First-principles data

TaSiC2 (space group P3m1), P substituting for C (next to 4 Ta), 1 in 16; DFT-PBEsol; unit-cell parameter a: 3.191 angstrom; unit-cell parameter c: 11.12 angstrom; average nearest-neighbor distance at the 4-coordinate dopant site: 2.384 angstrom; atomic volume change ΔΩ/Ω0: 0.772 %
NbVO5 (space group Cm), (010) surface, 3.7 Å film; DFT-PBEsol; computed Eg^dir: 2.206 eV
ZrSiO4, (001) film, about 13 Å thick; DFT-PBE; E_vac − E_CBM: 3.46 eV
indium arsenide, (110) thin film, about 9 Å thick, with P for the outermost As; HSE06@PBE; computed Eg^dir: 1.430 eV